First-principles data

With LDA, we obtain for A15 Mo3Sn a mean atomic volume of 16.0 Å^3/atom.
Calculations on ZrTiAg (I4mm) (-2% uniaxial strain along [100]) with TM yield a mean atomic volume of 18.7 Å^3/atom.
Calculations on yttrium scandium aluminum sulfide (Y2ScAlS6) (R3, no. 146) with LDA yield a mean atomic volume of 20.8 Å^3/atom.
With mBEEF, we obtain for Ti4N2AsSb (P-6m2, no. 187) a mean atomic volume of 13.4 Å^3/atom.